Q: What does LAK on r2SCAN geometries give for an In atom (neighbours O at 2.07, 2.11, 2.11, 2.18 and 2.27 Å; nearest metal Zn at 3.28 Å; 3.51 Å from the defect) at an O vacancy holding one H (charge 0; as H on metal; the missing O was bonded to 1 In and 3 Zn; nearest metals Zn at 1.8 Å, Zn at 1.9 Å, In at 2.1 Å, Zn at 2.3 Å and Zn at 3.4 Å) in low-density amorphous InGaZnO4 (4.75 g/cm³) (remark: not checked against measurements; a learned potential made the glass; the isotropic part lacks core polarization; this form is never the stable one in HSE06)?
A: The ¹¹⁵In Fermi contact hyperfine coupling is 35.2 MHz, the ¹¹⁵In A-tensor principal value (smallest by absolute value) is 34.7 MHz, the intermediate-magnitude principal value of the ¹¹⁵In hyperfine tensor is 34.9 MHz and the principal ¹¹⁵In hyperfine coupling constant of greatest magnitude is 36.1 MHz.